DFT results

compound; space group; method; remark; net magnetic moment μ [Bohr magnetons per atom]
Cl6 Re1 Sn1; R3; r2SCAN; -; 0.00
Br1 Li3 S1; R3c; r2SCAN; -; 0.00
CeNiP; P63/mmc; r2SCAN; -; 0.34
chalcopyrite AgInS2; -; r2SCANh; -; 0.00
NaMo3Te3; P63/m; r2SCAN+rVV10; -; 0.00
Au3 Cs1 P2 Tl2; R-3m; r2SCAN+rVV10; -; 0.00
Na2CdS2; Pccn; r2SCAN; -; 0.00
Cd8 Cs3 Sn1; I-4m2; r2SCAN; -; 0.00
N5 Na1; Pmn2_1; HSE06; -; 0.00
Be3 Pt6 Sc1; P6_3mc; r2SCAN; -; 0.00
Bi1 I6 Li2 Lu1; P2_1/m; r2SCAN+D4; -; 0.00
Rh1 Sn1 W6; Pm-3; PBE; -; 0.00
K2SiAs2; Ibam; HSEsol; -; 0.00
Fe1 Mn1 Zr1; P-3m1; r2SCAN; the magnetic order is undecided; 1.03
P3 Ru1 Si3; Cm; r2SCAN; -; 0.00
F3 Hg1 Sr1; P-3m1; r2SCAN; -; 0.00